First-principles data

[r²SCAN] RuCo₂Ni₂Si₁₀ (space group R3m, No. 160), at a pressure of 3 GPa: theoretical band-gap energy = 0.00 eV
[PBEsol] Nb₄Co₃Ni₃Al₂ (space group Pm, No. 6): volume = 13.0 Å³ per atom
[HSE06] Na2AgTlF6 (space group R3) (remark: doubtful): direction-averaged hole mass mh (harmonic mean) = 5.420 m₀
[LDA] Ru₁₁Si₅ (space group Pm3̄m, No. 221): average DOS within approximately ±0.4 eV of the Fermi level = 0.978 states/eV per atom, highest spin moment of any atom = 0.000 Bohr magnetons
[r²SCAN] Zr3Pt2NiSi3 (space group Imm2): volume = 18.1 Å³ per atom
[PBEsol] BaLa₂CdS₅ (space group I4/mcm, No. 140): enthalpy of formation = -1.84 eV per atom
[HSE06] MoPt₄Ni₄ (space group I4/mmm, No. 139): enthalpy of formation = -0.02 eV per atom
[PET-MAD-S 1.6 (machine-learned potential)] GaBPAs (space group R3m), +1.2% biaxial strain in the (0001) plane: volume = 17.2 Å³ per atom
[PBEsol] Nb2Ti4Ta3 (space group P-3m1): average DOS within approximately ±0.2 eV of the Fermi level = 1.825 states/eV per atom
[r²SCAN] Fe₅Sn (space group Cmmm, No. 65): magnetization M = 2.11 μ_B/atom
[LDA] ordered Sn₀.₇₅Ge₀.₂₅O₂ (space group Pmmm, No. 47), +0.5% isotropic strain within the (010) plane: electron effective mass m* = 0.15 m₀
[LDA+SOC] ordered LaP₀.₅As₀.₅ (space group P4/mmm, No. 123): average DOS within approximately ±0.2 eV of the Fermi level = 0.104 states/eV per atom
[TPSS] Cd2Mn2SSe3 (space group P1), +1.2% uniaxial strain along [001]: magnetization M = 0.00 μ_B/atom
[PBEsol] B2 MnNi (space group Pm-3m): theoretical band-gap energy = 0.00 eV; vs measured: MnNi (L1_0, P4/mmm): band gap = 0 eV (a metal, no gap)
[r²SCAN+SOC] GeSb₂Te₄ (space group I4̄m2, No. 119) (remark: doubtful: it includes the strain energy of another functional's geometry): enthalpy of formation = 0.02 eV per atom; vs measured: GeSb2Te4 (phase not stated): formation enthalpy = -92 kJ/mol
[r²SCAN] Ta₈NbV₅ (space group Pm, No. 6), -3% strain along [100], no Poisson relaxation: average DOS within approximately ±0.4 eV of the Fermi level = 1.363 states/eV per atom, strain energy per atom = 12.06 meV/atom, uniaxial stress σ (positive in tension) = -8.044 GPa
[mBEEF] TaWS5 (space group C2/c): average DOS within approximately ±0.4 eV of the Fermi level = 0.494 states/eV per atom
[SevenNet-l3i5 (machine-learned potential)] Ru₃PdGa₄ (space group R3̄m, No. 166): enthalpy of formation = -0.39 eV per atom
[LDA (VWN)] CoNi3Al2 (space group P4mm): average DOS within approximately ±0.2 eV of the Fermi level = 1.015 states/eV per atom, spin polarisation near the Fermi level = -27.11 %, highest spin moment of any atom = 0.363 Bohr magnetons
[HSE06] Hf4AuGeC2 (space group P-6m2), +3% biaxial strain in the (0001) plane: average DOS within approximately ±0.2 eV of the Fermi level = 0.374 states/eV per atom, strain energy per atom = 27.25 meV/atom, average in-plane stress (tensile positive) = 8.755 GPa
[PET-OMat-S (machine-learned potential)] Ga7P4Sb3 (space group R3m): compression modulus = 57 GPa
[HSE06] Ga₃AlNSb₃ (space group R3m, No. 160) (remark: doubtful: it includes the strain energy of another functional's geometry): enthalpy of formation = 0.01 eV per atom
[MACE-MPA-0 (machine-learned potential)] Ag₆Bi₂SC₄O₁₆ (space group Fd3̄, No. 203): enthalpy of formation = -1.03 eV per atom
[LDA] CaCoNiSi₂ (space group I4̄m2, No. 119): average DOS within approximately ±0.2 eV of the Fermi level = 0.712 states/eV per atom, VRH shear modulus G = 65.86 GPa, polycrystalline Young's modulus (Hill) = 168.4 GPa, elastic stiffness constant C11 = 207.0 GPa, elastic stiffness constant C12 = 65.37 GPa, elastic stiffness constant C13 = 99.76 GPa
[r²SCAN] Fe₃Ge (space group Pm3̄m, No. 221), +3% isotropic strain within the (001) plane: crystal density = 7.974 g cm⁻³, ⟨dNN⟩ = 2.577 Å, minimum first-shell distance around Ge = 2.577 Å, longest Ge bond length in the first coordination shell = 2.669 Å, out-of-plane strain normal to (001) = -4.245 %
[WC] Sc₄AsSe₃ (space group Cmmm, No. 65), +1.5% uniaxial strain parallel to [010]: average DOS within approximately ±0.2 eV of the Fermi level = 0.506 states/eV per atom
[TPSS] VRe₇ (space group P4/mmm, No. 123), in the VW₇ lattice: theoretical band-gap energy = 0.00 eV
[mBJ] Ga₂AlP₃ (space group Cm, No. 8), +1% isotropic strain within the (010) plane: theoretical minimum direct energy gap = 2.377 eV
[optB88-vdW] Y₄IrO₃ (space group Cmmm, No. 65) (remark: doubtful: it includes the strain energy of another functional's geometry): enthalpy of formation = -2.42 eV per atom
[r²SCAN] Ta₃As₄ (space group I4/mmm, No. 139): average DOS within approximately ±0.2 eV of the Fermi level = 0.341 states/eV per atom
[HSE06] MgCu₅S₅Se (space group P3m1, No. 156), +1.5% isotropic strain within the (0001) plane: average DOS within approximately ±0.4 eV of the Fermi level = 0.523 states/eV per atom
[LDA] Nb3Ru2Mo3 (space group Immm): average DOS within approximately ±0.2 eV of the Fermi level = 1.050 states/eV per atom